(001)-oriented polar orthorhombic Hf₀.₅Zr₀.₅O₂ (space group Pca2_1) between short-circuited oxygen-terminated IrO₂(100) electrodes, 8 cation planes thick, ordered alloy, rutile IrO2 strained to fit the film, abrupt single-domain model, polarization counted from cubic fluorite, with 1/2 N added for each outermost cation at its top interface, polarized toward the top interface | PBEsol with a finer k-mesh on r2SCAN+rVV10 geometries (remark: the same calculation in HSE06 missed its lab check) | electron Schottky barrier height with polarization pointing away from the interface 3.03 eV | electron barrier height for polarization directed toward the interface 2.31 eV | p-type Schottky barrier with polarisation pointing away from the interface 0.96 eV | hole barrier Φh at the interface with positive bound polarization charge 1.69 eV
fluorinated wurtzite ZnO(101̄0) slab, 11.9 F per nm², surface F atom (bonded to Zn, and to Ti of the adsorbate; level with the adsorbate-free surface's top heavy atom) beside reacted TiCl4 (split into Cl3Ti (on F, O and Zn) and Cl (on Zn)), coverage 0.75 × 10¹⁴ cm⁻² | HSE06 ΔSCF on r2SCAN+rVV10 geometries (remark: its lab check passed, but had no case like this; the surface is metastable, as it has a lower form; other products may be lower) | EB(F 1s) (adsorbate-free surface E_vac = 0, calibrated to one experimental line) 692.21 eV
bare (001) surface of monoclinic HfO₂, etch step Cl2(g) → Cl (on 1 Hf and 1 O) + Cl (on 2 Hf), with the surface's Hf-O formed, and Hf-O parted (Cl2 breaking its Cl-Cl bond), surface area of 1.06 nm² per cell | ωB97M-V//r2SCAN+rVV10 (remark: not checked against measurements; a barrierless path may exist; a higher saddle may lie on the way; the saddle covers only a later part of the step; the saddle covers only part of the step; the saddle may be that of another motion; the surface is metastable, as it has a lower form) | reverse activation barrier, Ea,rev 0.44 eV
AlN(10-10), with one NH2 on each top Al and one H on each top N, reaction N-AlMe2* + NH2 → N-AlMe(NH2)* + Me (ligand's substitution by a radical; following N-H* + AlMe3 → N-AlMe2* + CH4; the grafted Al is bonded to one N and one NH2 of the surface), 0.93 nm² cell | HSE06-D3(BJ)//r2SCAN+rVV10 (remark: not checked against measurements) | Ea from the adsorbed state 1.04 eV | saddle-point energy relative to the separated reactants 0.69 eV | barrier for the back reaction of the adsorbed products 2.12 eV
Si(110) covered with hydrogen except at the reacting site, band of the rock of SiH2 bonded to Cl and Ge (one mode per cell) at the reacting site after the step SiH2Cl2(g) → SiH2Cl* + Cl* (at two bonded surface atoms (bare Si and bare Ge)), in-plane cell area of 1.3 nm² | r2SCAN+rVV10 (remark: the product may have lower forms) | contrib. of named motion to band 80 %
elementary step Ta(NH₃)I₅(ad) → TaI₅(ad) + NH₃(ad) on ε-TaN(101̄1) terminated by N atoms | optB88-vdW//rev-vdW-DF2 (remark: the same calculation in rev-vdW-DF2 missed its lab check; the path may rise further; only an estimate, as no saddle converged; a reactant or product has no intact minimum; further bonds break past the saddle) | forward activation barrier from the adsorbed reactant 0.02 eV
amorphous Ni72Al18O10, melt-quenched, begun with parallel moments | LDA on PBEsol geometries (remark: its elements have begun to separate, so it may depend on the cell's size; a learned potential made the glass) | g(EF) 1.3 states/(eV atom)
Rh(acac)(CO)₂* → Rh(CO)₂* + acac* step on rhodium (211) precovered with 11.2 B per nm², 1.78 nm² cell, acac: acetylacetonate | harmonic transition-state theory on RPBE//rev-vdW-DF2 (remark: no saddle, and the path may rise further; may be too fast, as any rise to the separated fragments isn't counted) | common logarithm of the reaction probability per molecule striking the surface from the gas at 300 °C -4.0
interstitial H close to the a-Al₂O₃/(2̄01)-oriented β-Ga₂O₃ interface, 0.2 Å into the β-Ga2O3 from interface 1, bonded to 1 O at charge +1, bonded to 3 Al at charge -1 | hybrid DFT (HSE06) (remark: one site in one model; a metastable level; this method missed its lab check) | E(0/-1) − EV(β-Ga₂O₃) 2.77 eV | transition level below conduction band of β-Ga2O3 (0/-1) 1.42 eV | (0/-1) charge transition level above the a-Al₂O₃ VBM 2.09 eV | thermodynamic transition level (0/-1), energy below the conduction band minimum of amorphous Al₂O₃ 3.35 eV
the aqueous reaction H3PO4 + Ti(OH)3(OSiF3) → SiF3(OP(O)(OH)2) + Ti(OH)4, undissociated molecules at 1 mol/L in pure water, no explicit solvent | ωB97M-V/C-PCM//B3LYP-D4 (remark: checked against only a few measurements) | Gibbs free energy of reaction at 25 °C 41.1 kJ mol⁻¹
gaseous BCl2(OPh), name: dichloro(phenoxy)borane | G0W0@ωB97X-D3(BJ)//ωB97X-D3(BJ) | binding energy of occupied level 7 counted down from the HOMO, degenerate levels counted once 12.8 eV | binding energy of occupied level 8 counted down from the HOMO, degenerate levels counted once 13.0 eV | binding energy of occupied level 9 counted down from the HOMO, degenerate levels counted once 13.8 eV | binding energy of occupied level 10 counted down from the HOMO, degenerate levels counted once 14.1 eV | binding energy of occupied level 11 counted down from the HOMO, degenerate levels counted once 15.0 eV | binding energy of occupied level 12 counted down from the HOMO, degenerate levels counted once 15.5 eV
cubic Ni in Fm3̄m, no. 225, unsupported (100) film with a thickness of 0.52 nm, made, conduction along [011] at 300 K, 3 atomic planes thick | r2SCAN on rescaled PBEsol geometries (remark: not checked against measurements) | G_ball/W (ΔEF = -0.2 eV) 12.5 G₀/nm | G_ball/W (ΔEF = -0.1 eV) 12.4 G₀/nm | G_ball/W (ΔEF = +0.1 eV) 11.3 G₀/nm | G_ball/W (ΔEF = +0.2 eV) 11.1 G₀/nm